Simulation summary

Compound	Space group	System	Functional	Bulk modulus B_0 [GPa]	measured
RuO2	C2/m	-	r2SCAN	192	RuO2 (P42/mnm): bulk modulus = 270 GPa
tetragonal Pt₂Ti₅Ta	#115	in the TaTi₅Fe₂ lattice	HSE06	244	-
tetragonal Al₅NbTi₂	#139	-	r2SCAN	128	-
monoclinic NiCoZr₂Si₂	#12	-	HSE06	183	-